{"formula": "SrAl2F8", "sg": "Cmmm, No. 65", "xc": "r2SCAN+rVV10", "shear modulus G [GPa]": 48, "Young's modulus [GPa]": 120}
{"formula": "NiZnAsBr", "sg": "P21/m", "xc": "r2SCAN+rVV10", "cell volume per atom [Å3/atom]": 19}